| crystal | symmetry | case | functional | surface energy γ [J/m2] |
|---|---|---|---|---|
| V2RuB2 | P4/mbm | (100) surface | r2SCAN | 3.25 |
| hafnium molybdenum silicide Hf2MoSi2 | No. 127 | (210) surface plane | r2SCAN | 2.56 |
| C1 N1 Na1 S1 (211) surface | No. 62 | - | r2SCAN+rVV10 | 0.28 |
| iron nickel silicide Fe3NiSi | No. 160 | (10-17) surface plane | r2SCAN | 2.22 |